1. orthorhombic CuIr$_{6}$Ti$_{5}$ (Immm): DFT-r2SCAN interband contribution to ε$_{2}$ at 0.5 eV 27, interband contribution to ε$_{2}$ at 0.75 eV 17, interband contribution to ε$_{2}$ at 1 eV 21, interband contribution to ε$_{2}$ at 1.25 eV 25, interband contribution to ε$_{2}$ at 1.5 eV 28, interband contribution to ε$_{2}$ at 2 eV 30